DFT results

Calculations on a Ga atom (neighbours O at 1.90, 1.91 and 1.97 Å; nearest metal Zn at 2.87 Å; 4.04 Å from the defect) with the most spin in its sphere at an O vacancy holding one H (charge 0; as H on metal; the missing O was bonded to 2 Ga and 1 Zn; nearest metals Ga at 1.8 Å, Ga at 1.8 Å, Zn at 2.2 Å, Ga at 3.0 Å and Zn at 3.1 Å) in amorphous gallium zinc oxide with an atomic Ga:Zn ratio of 2:1 with r²SCAN (remark: not checked against measurements; a learned potential made the glass; this method's Ga and In couplings were 30 to 70% too small in two measured radicals; the isotropic part lacks core polarization; this form is never the stable one in HSE06) yield an isotropic ⁶⁹Ga hyperfine coupling of 4060 MHz, a principal ⁶⁹Ga hyperfine value (smallest in size) of 3984 MHz, a principal ⁶⁹Ga hyperfine value (middle in size) of 3985 MHz and a principal ⁶⁹Ga hyperfine value (largest in size) of 4211 MHz.